According to PBEsol, LiFeP (P4/nmm) has a formation energy of -0.72 eV/atom.

According to PBE, the (10-10) surface of rubidium graphite (P6/mmm, hexagonal) (12.9 Å film) has a mean distance to the nearest neighbour of 1.630 Å, a distance between the film's outermost nuclei of 13.80 Å and a shortest distance between two atoms of 1.434 Å.

At the SevenNet-l3i5 (machine-learned potential) level, the (111) surface of L12 NbCo3 (Pm-3m) (6.2 Å film) shows a surface energy of 1.79 J/m2.

At the PBE+D3 level, the (010) surface of monoclinic KO<sub>3</sub>Cl (P2<sub>1</sub>/m, monoclinic) (16.8 Å film) shows an electron affinity of 2.03 eV.